Calculated properties

uncoated rutile-phase TiO₂(110), ordered monolayer of the phosphonic acid C18H39O3P (R-PO(OH)2 → RPO3H* + H*, R = octadecyl, H* on a surface anion), 2.61 molecules per square nanometre, with 1 in the computational cell by optB88-vdW on rev-vdW-DF2 geometries (remark: this kind of calculation missed its lab check; sensitive to the slab's thickness; such changes were mostly too negative) → change in work function on coating (the step in the vacuum level, with no band bending) -1.18 eV
the aqueous cleavage of the Si-N bond of Si(NHSiH3)(NH2)2-NHSiH3 (a cluster model of silicon nitride) by F⁻ with NH4⁺, 3 further explicit waters, etchant at 1 mol/L, its parts already together, associative path by ωB97M-V/SMD//B3LYP-D4 (remark: this method missed its lab check) → Gibbs energy of the reactant complex relative to the separated reactants (25 °C) 22.2 kJ/mol, Gibbs energy of the first transition state relative to the separated reactants (Si-F forms, 25 °C) 48.2 kJ/mol, Gibbs energy of the first intermediate relative to the separated reactants (adduct, 25 °C) 37.5 kJ/mol, Gibbs energy of the second transition state relative to the separated reactants (H transfer, 25 °C) 44.5 kJ/mol, Gibbs energy of the second intermediate relative to the separated reactants (adduct, 25 °C) 23.9 kJ/mol, Gibbs energy of the third transition state relative to the separated reactants (Si-N breaks, 25 °C) 33.4 kJ/mol
Si0.5Ge0.5(100)-(2×1), with one Cl on each dimer atom, surface Ge atom (bonded to 2 Cl, Si and Ge; 2.1 Å below the adsorbate-free surface's top heavy atom) beside intact adsorbed O2, coverage 0.82 per nm² by r²SCAN ΔSCF on r²SCAN+rVV10 geometries (remark: one random arrangement of the alloy; a 3p hole stands in for the 3d one; at best metastable, as a reacted form is lower; a bond of the surface opens; less sure, as electrons probably drifted into a level that the hole pulls down) → core-level Ge 3d5/2 binding energy (from the vacuum level of the adsorbate-free surface, calibrated to one measured line) 36.52 eV, core-level Ge 3d5/2 binding-energy shift (relative to the substrate's own line) 1.54 eV, final-state (screening) part of the Ge 3d5/2 shift (relative to the substrate's own line) 0.04 eV
rhombohedral aluminium trifluoride, Au at an interstitial site (Auᵢ), at the chemical-potential limit giving the lowest formation energy, Δμ(Au) = 0 eV (elemental reference) by r²SCAN with HSE06 band edges (remark: a lower state may be missing; the guest may have taken a host atom's site; not checked against measurements) → formation energy with Fermi level at valence band top (charge -1) 14.03 eV